1. YMnRuC2 [I-4m2], neutral Y vacancy defect, 25-atom supercell, elemental reference states: r²SCAN (remark: doubtful: it relaxed to a cell whose proportions differ from the given one's by over 8%) formation energy 2.12 eV
2. Zr4C2SbAs [P-6m2]: SCAN density of states within about 0.4 eV of the Fermi level 0.439 states/eV per atom
3. GeSSe, As at the Se position in a sheet, 5.56% As doping: r²SCAN+D3(BJ) (remark: doubtful) work function 3.88 eV
4. Sc2Zr2BiAs [I4mm]: HSE density of states within about 0.4 eV of the Fermi level 0.712 states/eV per atom
5. ordered Ge0.2Si0.8 [I4_1/a], neutral Si vacancy defect, 40-atom cell, Si-rich growth conditions: r²SCAN formation energy 3.90 eV
6. Y2GaTe(10-10) surface [R-3m], 9.3 Å thick film: GGA-PBEsol work function 3.23 eV
7. La3IrSn3Ge2 [P-62m]: mBEEF (remark: doubtful: it includes the strain energy of another functional's geometry) formation energy -0.77 eV/atom
8. Ti2Si5C7 [R3m]: PET-OMat-S (machine-learned potential) formation energy -0.15 eV/atom
9. Cd2ZnS3(010) surface [Pmn2_1], 12.1 Å thick film: r²SCAN+D4 calculated band gap 2.09 eV
10. Ca3InGa(001) surface [Cmcm], 7.9 Å thick film: HSE calculated band gap 0.00 eV
11. SrCaNF [R3m], (11-20) surface, 7.2 Å film: r²SCAN+SOC ionization potential 2.58 eV
12. trinickel carbide (Ni3C) [P6_322], (11-20) surface, 4.5 Å thick film: r²SCAN+rVV10 work function 4.74 eV
13. Fe3Pt4Ni2 [C2/m], (100) surface, 3.9 Å film: HSE (remark: doubtful: the result may have an error that comes from the set-up or the analysis) largest spin moment on one atom 3.581 μB
14. Ga7AlP4As4 [R3m], neutral Ga-on-P antisite (site 4 of 4), 48-atom cell, from the pure elements: PET-OMat-S+D3(BJ) (machine-learned potential) formation energy 2.29 eV
15. hafnium pentatelluride (HfTe5), 2D form: HISS (remark: doubtful) electron affinity 4.28 eV
16. YScGa, thin (100)-oriented layer, thickness ≈ 8 Å, indices referred to the ordered cell, Cd substituted for the outermost Ga: r²SCAN work function 3.68 eV